DFT results

[RPBE//r2SCAN+rVV10] hydroxylated monoclinic HfO2(-111), with 2.3 terminal OH and 2.3 bridging OH per nm², reaction CoCp(CO)2 → Co(C5H5)(CO)* + CO (neutral ligand's displacement), 1.31 nm² cell (remark: not checked against measurements; a spin crossing wasn't calculated; the barrier may be largely the molecule's release from another site): overall reaction barrier, maximum energy rise from any state to a subsequent state, including product desorption = 1.85 eV
[r2SCAN+rVV10] Y-doped polar orthorhombic HfO2 (Pca2₁) with Y on 6.25% of cation sites and charge-compensating vacancies on 1.56% of O sites, +3% biaxially strained (001) film, disorder represented by a single Hf30Y2O63 SQS, concerted polarization flip along the tetragonal pathway (remark: not checked against measurements; the tetragonal structure is no minimum here, so the path may pass by others): energy offset of the reversed-polarization state from the starting state, without dopant migration = 15.2 meV per formula unit, Ps along c (ΔP/2) = 37.3 μC/cm²
[harmonic transition-state theory on RPBE//rev-vdW-DF2] the reaction CH3CH2OH* → CH3CHOH* + H* on Ir(111) precovered with 2.9 CH2CHCH2 per nm², 1.03 nm² cell (remark: any barrier to entering the layer is left out): log10 of the probability of reaction per impinging gas molecule at 300 °C, provided the layer does not block it = -19.0
[r2SCAN+rVV10] organosilicate glass (SiCOH) with one methyl group to each Si (modelled as Si22C22O33H66), one Kr atom, at one cell's bottleneck, centred 1.96 Å from the nearest atom of the undisturbed glass, closest contact Kr to H 2.66 Å (remark: not checked against measurements; the glass is a bond-switching model): permeation energy barrier ΔE_perm (top of the easiest pathway through the glass, with the free gas as zero) = 0.69 eV, overall diffusion barrier along the optimal minimum-energy path (MEP) through the glass, referenced to the lowest-energy site = 0.84 eV, ZPE-corrected minus uncorrected permeation barrier = 0.01 eV
[HSE06 ΔSCF on r2SCAN+rVV10 geometries] (101)-oriented α-cristobalite SiO2 with surface concentrations of 2.4 × 10¹⁴ OSi(CH3)3/cm² and 2.4 × 10¹⁴ OH/cm², O atom (in a molecule with no bond to the surface; bonded to C and Si; one of 4 alike) of intact adsorbed Si(OEt)4, surface coverage 0.61 nm⁻² (remark: its lab check passed, but had no case like this; one of several forms of this termination): BE(O 1s) relative to E_vac of the surface prior to adsorption (single-line experimental calibration) = 537.21 eV, XPS chemical shift of O 1s from the substrate component = -0.02 eV
[hybrid DFT (HSE06)] argutite (GeO2), defect pair of a gallium substitutional on germanium and a vacancy on the oxygen sublattice (Ga_Ge–V_O), most stable geometry for each charge state (remark: its two charges lie on unlike sites or axes; not checked against measurements): (+1/-1) transition level above the valence band = 3.00 eV, pressure dependence of the (+1/-1) level above EV, d(ET − EV)/dP = 0 meV/GPa, pressure coefficient of the energy separation from the (+1/-1) level up to the CBM = 53 meV/GPa
[hybrid DFT (HSE06)] theta-Al2O3, magnesium substitutional on aluminum (Mg_Al), charge +1, spin 1, on the Al site with 6 O at a mean 1.93 Å, about Cs symmetry, nucleus: Al with 4 O at 1.73 to 1.83 Å, 1.83 Å from the atom with the most spin, mean of 2 alike (remark: the isotropic part lacks core polarization): ²⁷Al isotropic hyperfine coupling constant = -11.2 MHz, ²⁷Al anisotropic hyperfine constant b (A∥ = a + 2b) = 0.63 MHz
[PBEsol on rescaled r2SCAN geometries] Ti2AlN [P63/mmc], C bound to the Al vacancy, C neighbors: 3 Ti + 2 Al, incl. vacancy formation energy, μ(C) = μ(diamond), μ(Al) = μ(elemental Al) (remark: not checked against measurements; a site further from the vacancy may bind it more): solution energy without ZPE correction = 3.84 eV